Q: What does r2SCAN+rVV10 give for Cs2ThUTe6 (Fm-3m) (remark: the magnetic order is undecided)?
A: The net moment is 0.1 μB per atom.

Q: What does r2SCAN+U give for BaMnSi2O6 (Pmn21)?
A: The largest atomic moment is 4.09 μB, the magnetisation is 0.00 T and the lead of parallel spins over the best other order is -19 meV per magnetic atom.

Task: estimate the hybrid DFT (HSE06) result for BaV(PO4)2 (C2/m).
Answer: calculated band gap 3.1 eV

Q: What does r2SCAN+rVV10 give for Cs6AuSbTe (P212121)?
A: The net moment is 0.0 μB per atom.